Computed values

formula & symmetry & case & method & osmium nuclear quadrupole coupling e²Qq [mm/s] & osmium electric field gradient (V$_{zz}$) [×10²¹ V/m²] & η of the EFG at Os \\
\hline
CsOsO$_4$ & I4$_1$/a & 189Os Mössbauer effect & r2SCAN & -9.11 & -12.8 & 0.00 \\